Calculations on Nb$_{4}$Mo$_{3}$Ru (space group No. 47) with r2SCAN yield a density of states within about 0.4 eV of the Fermi level of 0.565 states/eV per atom.
Calculations on Sr3AuSn3 (space group P-1) with HSE06 yield a density of states within about 0.4 eV of the Fermi level of 0.246 states/eV per atom.
Calculations on SrPdRhGe$_{2}$ (space group No. 129) with rev-vdW-DF2 yield a density of states within about 0.4 eV of the Fermi level of 0.449 states/eV per atom.
Calculations on the point defect $\mathrm{Au_{Zn}}$ in ScPd$_{2}$Zn$_{3}$ (space group No. 191) (1 in 18) with PBEsol yield a density of states within about 0.4 eV of the Fermi level of 0.537 states/eV per atom.
Calculations on the point defect $\mathrm{Ge_{Al}}$ (14-fold site) in Fe$_{4}$Al$_{3}$Si (space group No. 123) (1 in 12) with PBEsol yield a density of states within about 0.4 eV of the Fermi level of 0.952 states/eV per atom, a spin polarisation near the Fermi level of -34.97 %, a net spin moment of the cell of 5.478 μB and a largest spin moment on one atom of 0.677 μB.
With HSE06, we obtain for the neutral point defect $\mathrm{V_{Ag}}$ (site 1 of 7) in Ag$_{14}$GaSn (space group No. 38) (32-atom cell) a density of states within about 0.4 eV of the Fermi level of 0.258 states/eV per atom.
With r2SCAN, we obtain for the neutral point defect $\mathrm{V_{Ir}}$ (next to 2 Ga and 10 Ir) in Ir$_{2}$Ga (space group No. 10) (24-atom cell) a density of states within about 0.4 eV of the Fermi level of 0.576 states/eV per atom.
With HSEsol, we obtain for the neutral point defect $\mathrm{Al_{Cu}}$ (next to 8 Al and 4 Pt) in Pt$_{3}$Cu$_{2}$Al$_{3}$ (space group No. 99) (32-atom cell) a density of states within about 0.4 eV of the Fermi level of 0.291 states/eV per atom.